Formula, Space group, Case, Functional, Remark, Result, experiment
In2TeSe, P63mc, "freestanding sheet, 2 layers", HSE06@PBE, doubtful, EA 4.05 eV, -
(11-20) InGaN2 surface, P3m1, 6.8 Å film, PBE, -, ⟨d_NN⟩ 1.961 Å; film thickness measured between the outermost atomic centers 5.404 Å; separation of the closest pair of atoms 1.866 Å, -
TiN (titanium mononitride), -, "(001) surface plane, 6.3 Å film", PBEsol, -, surface formation energy 1.49 J/m2, -
HfZr2Se6, R-3, "freestanding sheet, 3 layers", LDA, -, EA 5.43 eV, -
(11-20) 15R-zinc(II) sulfide surface, -, 7.6 Å film, r²SCAN, -, EA 3.21 eV, ZnS (phase not stated): electron affinity = 3.9 eV (300 K)
In, -, "(10-11) film, about 12 Å thick, with Sn for the outermost In", r²SCAN+rVV10, -, workfunction 4.29 eV, -
(010) BaSeS surface, Cc, 7.4 Å film, PBE, -, ⟨d_NN⟩ 2.575 Å; film thickness measured between the outermost atomic centers 5.607 Å; separation of the closest pair of atoms 2.254 Å, -
(001) NaCl-type lutetium mononitride surface, -, 9.4 Å film, PBEsol, -, IP 3.32 eV, -